DFT results

* IrCo2AgAl4 (C2/m), C2/m ordered phase: MACE-MPA-0 (machine-learned potential) modulus of rigidity (Hill average) 57.63 GPa, Young's modulus (Voigt–Reuss–Hill average) 154.4 GPa, highest Gamma-point phonon wavenumber of the calculated cell 344.4 cm⁻¹, energy relative to the ordered R-3m structure -3.901 meV per atom, Poisson's ratio ν_H in the Hill approximation 0.340, longitudinal sound speed in the polycrystalline material 5.377 km/s
* Fe3Sn (P63/mmc), biaxially strained by -0.5% in the (10-10) plane: HSEsol computed energy band gap 0.00 eV
* Ga2Sn4BiAs (C2): r2SCAN meta-GGA density of electronic states g(E) within roughly 0.4 eV on either side of the Fermi level 0.094 states/eV per atom
* Ba3Cu6SiGe2 (C2/c): PET-OMAD-S (machine-learned potential) isotropic aggregate V_S 2.049 km/s, Debye temperature derived from elastic moduli 245.9 K
* LaPtSnSi (Cmcm): BEEF-vdW density of electronic states g(E) within roughly 0.2 eV on either side of the Fermi level 0.374 states/eV per atom
* Nb2CoRu3 (Cmmm): PET-OMat-S (machine-learned potential) lowest optical phonon frequency at Γ (imaginary shown as negative) 98.89 cm⁻¹
* Au3Ag4Cu2In3 (P3m1): DFT (PBEsol) E_form 0.05 eV per atom
* PtS2 (P63mc): rev-vdW-DF2 B_0 51 GPa